Computed values

Sc2Hf3N4 in C2/m, (40-1) surface / r2SCAN / work function 2.6 eV
Zn2Sb2O7 in #15 / HSE06 / calculated band gap 3.4 eV